Calculated properties

Crystal  System  Functional  Remark  Result
fluorine-terminated silicon (111) with one Si-F bond per top-layer atom  etch step (*Si)2SiF2 + H2O(g) → (*Si)SiF2(OH) + *SiH (H2O breaking the Si-Si back bond; once the site has reacted with 1 F2), computational cell spanning 1.15 nm² in the surface plane  r²SCAN+rVV10  this method missed its lab check on barriers; a higher saddle may lie on the way; an adsorbed atom starts beneath the surface; the saddle covers only a later part of the step  activation barrier (from the adsorbed state) 0.90 eV; transition-state energy (relative to the separated reactants) 0.52 eV; overall barrier (largest rise from any state to a later one) 0.90 eV
α-cristobalite SiO2(101) with 4.9 single silanols per nm²  etch step (*O)SnF3 + HCl(g) → *OH + SnClF3(g) (HCl breaking the last Sn-O back bond; once the site has reacted with 2 HF; Sn in place of the reacting Si atom; the site also has a dative bond to *OH), 1.63 nm² cell  HSE06-D3(BJ)//r²SCAN+rVV10 with a ωB97M-V cluster correction  r2SCAN+rVV10 missed its lab check on barriers; the products lie above the transition state; the saddle covers only part of the step  activation barrier (from the adsorbed state) 0.89 eV; transition-state energy (relative to the separated reactants) 0.52 eV; overall barrier (largest rise from any state to a later one, desorption included) 1.16 eV